Calculated properties

r²SCAN shifted to the HSE06 gap with spin–orbit coupling predicts that rhombohedral RbLiPb2Br6 [R3] has a theoretical absorption edge offset above E_g of 0.05 eV, a direct-transition absorption onset at α = 10 × 10⁴ cm⁻¹ of 3.13 eV, a 589 nm absorption coefficient due to k-conserving transitions of 0.00 per μm and a limiting efficiency of a 0.5-micrometre-thick solar cell based on the direct absorption spectrum of 10.9 %. r2SCAN meta-GGA predicts that tetragonal LaIr3Ga4 [P4/mmm] has a CIELAB lightness L* of 79, an a* of -2, a CIELAB b* (+ yellow, − blue) of 2 and a CIELAB chroma C* of 3. r²SCAN+rVV10 predicts that rhombohedral RbPt2Te3 [R-3m] has a m_e* (∥ ab) of 0.25 m_e and an effective mass of electrons along the crystallographic c axis of 0.40 m_e. r2SCAN meta-GGA predicts that hexagonal CaPd6Ga4 [P-6m2] has an ε″ (interband, 0.5 eV) of 70, an ε″ (interband, 0.75 eV) of 55, an ε″ (interband, 1 eV) of 38, an ε″ (interband, 1.25 eV) of 31, an ε″ (interband, 1.5 eV) of 24 and an ε″ (interband, 2 eV) of 15. r2SCAN meta-GGA gives orthorhombic Ba3Ag2Zn2 [Immm] an avg. Bader charge (Ba) of 1.10 e, an avg. Bader charge (Ag) of -1.14 e and an avg. Bader charge (Zn) of -0.52 e. r2SCAN meta-GGA gives monoclinic CsAcGeO4 [P21/m] a mean Cs Bader volume of 37.6 Å³, a mean Ac Bader volume of 22.6 Å³, a mean Ge Bader volume of 8.1 Å³ and a mean O Bader volume of 17.9 Å³. r2SCAN meta-GGA gives monoclinic K2CdPu3O12 [P2/c] an electron effective mass m* of 5.80 m_e. HSE06 hybrid DFT gives trigonal EuMg5As4 [P-3m1] a theoretical min. direct gap of 1.50 eV. r2SCAN meta-GGA predicts that La3Al4 [Immm] has a ΔE_f of -0.45 eV per atom. r2SCAN meta-GGA gives hexagonal KMo3Se3 [P63/m] an ε″ (interband, 3 eV) of 14 and an ε″ (interband, 5 eV) of 10. r2SCAN meta-GGA gives trigonal La2Au6In [P-3m1] a V_zz(La) of -5.13 ×10²¹ V/m², a La quadrupolar asymmetry parameter η_Q of 0.00, a magnitude of the La quadrupole coupling constant of 25.6 MHz, a maximum lanthanum nuclear quadrupole resonance (NQR) frequency of 5.48 MHz, a V_zz(In) of 4.15 ×10²¹ V/m² and an In quadrupolar asymmetry parameter η_Q of 0.00. r2SCAN meta-GGA predicts that orthorhombic Sr3Ca4Sn3N2 [Cmmm] has a DOS at the Fermi level (SOC included) of 0.16 per eV per atom.